Computed values

Ga₂Ta₄C(100) surface (Pbam, No. 55) (10.8 Å thick film) was studied in MACE-MPA-0 (machine-learned potential), where its surface energy γ equals 2.03 J/m2.